ordered GaAs0.4Sb0.6 (R3m), biaxial ε∥ = +0.75%, (0001) plane
functional: r²SCAN
lattice strain perpendicular to the (0001) planes: -0.333 %

NiCo6Ge (P-6m2), biaxial ε∥ = +1.5%, (0001) plane
functional: PBEsol
lattice strain perpendicular to the (0001) planes: -1.001 %

Ti2V2C3 (R3m), biaxial ε∥ = +1%, (0001) plane
functional: r²SCAN
lattice strain perpendicular to the (0001) planes: -0.577 %

MgLaNi2Ga2 (P-3m1), biaxial ε∥ = +1.6%, (0001) plane
functional: r²SCAN
lattice strain perpendicular to the (0001) planes: -0.939 %

Nb4ZnC2As (P-6m2), biaxial ε∥ = -1.5%, (0001) plane
functional: r²SCAN
lattice strain perpendicular to the (0001) planes: 1.475 %

Ni5Cu7 (P3m1), +2.4% biaxial strain in the (0001) plane
functional: PBEsol
lattice strain perpendicular to the (0001) planes: -1.558 %

InGa7Se5S3 (P3m1), biaxial ε∥ = -3%, (0001) plane
functional: HSE06+D3
lattice strain perpendicular to the (0001) planes: 1.430 %

Sn2As2Te5 (P-3m1), biaxial ε∥ = -1.5%, (0001) plane
functional: r²SCAN+rVV10
lattice strain perpendicular to the (0001) planes: 1.845 %

CsBiSSe (R3m), -0.8% biaxial strain in the (0001) plane
functional: HSE06
lattice strain perpendicular to the (0001) planes: 0.558 %

K2TiN2 (P-3m1), biaxial ε∥ = -1.2%, (0001) plane
functional: r²SCAN
lattice strain perpendicular to the (0001) planes: 0.226 %

CaPdPO6 (P312), biaxial ε∥ = -3.6%, (0001) plane
functional: r²SCAN
lattice strain perpendicular to the (0001) planes: 3.623 %

SiBi4Te7 (P-3m1), biaxial ε∥ = +1.5%, (0001) plane
functional: r²SCAN+rVV10
lattice strain perpendicular to the (0001) planes: -1.611 %

Hf2In2C (R-3m), -1.5% biaxial strain in the (0001) plane
functional: r²SCAN
lattice strain perpendicular to the (0001) planes: 0.601 %

Sr2LaFe3O9 (P-3m1), biaxial ε∥ = +1%, (0001) plane
functional: r²SCAN
lattice strain perpendicular to the (0001) planes: -0.525 %

CrAs2Se6 (R3), biaxial ε∥ = +0.8%, (0001) plane
functional: rev-vdW-DF2
lattice strain perpendicular to the (0001) planes: -0.383 %

TaSn3S8 (P-3m1), -1.5% biaxial strain in the (0001) plane
functional: r²SCAN+D3(BJ)
lattice strain perpendicular to the (0001) planes: 0.904 %